Calculated properties

According to r2SCAN-L, monoclinic Pb3SnSe4 [Cm] (remark: doubtful: it includes the strain energy of another functional's geometry) has an energy of mixing from SnSe and PbSe in the Pnma structure of 15.47 meV/atom.

At the vdW-DF2 level, monoclinic Pb3Sn5Se8 [Cm] (remark: doubtful: it includes the strain energy of another functional's geometry) shows an energy of mixing from SnSe and PbSe in the Pnma structure of 25.71 meV/atom.